With SG4, we obtain for VPdSi2 (space group P4/mmm) (remark: without LO-TO splitting) a highest zone-center phonon of 351 cm-1.
With r²SCAN, we obtain for PdAgO2 (space group Pmmm) (+2% biaxial strain in the (001) plane) (remark: without LO-TO splitting) a highest zone-center phonon of 545 cm-1.